Simulation summary

The (Mg_Hf + La_Hf) complex in ferroelectric orthorhombic HfO₂ (charge state 0, total spin 1/2, approximate point group C1) was studied in HSE06 (remark: the electron may be partly the host's own), where its combined contribution of all hafnium atoms to the net spin magnetisation equals -0.03 electrons, its combined contribution of all lanthanum atoms to the net spin magnetisation equals 0.00 electrons, its combined contribution of all magnesium atoms to the net spin magnetisation equals 0.00 electrons and its combined contribution of all oxygen atoms to the net spin magnetisation equals 1.03 electrons.
The (W_Hf + Mg_Hf) complex in ordered Hf₀.₅Zr₀.₅O₂ [Pc, No. 7] (polar orthorhombic phase, Hf/Zr in alternating (001) planes, q = -2, S = 1, approx. C1 symmetry) was studied in DD-PBE0 on HSE06 geometries, where its combined contribution of all hafnium atoms to the net spin magnetisation equals 0.02 electrons, its combined contribution of all magnesium atoms to the net spin magnetisation equals 0.00 electrons, its combined contribution of all oxygen atoms to the net spin magnetisation equals 0.41 electrons, its combined contribution of all tungsten atoms to the net spin magnetisation equals 1.50 electrons and its combined contribution of all zirconium atoms to the net spin magnetisation equals 0.06 electrons.
The (V_Hf + Si_Hf) complex in HfSiO₄ [I4₁/amd, No. 141] (q = 0, S = 1, approximate C1 symmetry) was studied in DD-PBE0 on HSE06 geometries, where its combined contribution of all hafnium atoms to the net spin magnetisation equals -0.02 electrons, its combined contribution of all oxygen atoms to the net spin magnetisation equals 2.03 electrons and its combined contribution of all silicon atoms to the net spin magnetisation equals -0.01 electrons.